At the HSE06 level, BaAlO(BO$_3$) [P$\bar{6}$] shows a theoretical minimum direct band gap of 6.31 eV.
According to r2SCAN, a Lu$_6$Ni$_2$Sn(110) slab [Immm] (without spin polarization) has a surface energy γ of 1.19 J m-2.
At the r2SCAN level, a MnIr$_4$(121) slab [I4/m] shows a surface energy γ of 2.31 J m-2.
At the AFQMC on cohesion (against r²SCAN) level, zinc blende BeSe [F$\bar{4}$3m] shows an auxiliary-field quantum Monte Carlo correction to the cohesive energy of 0.00 eV/atom.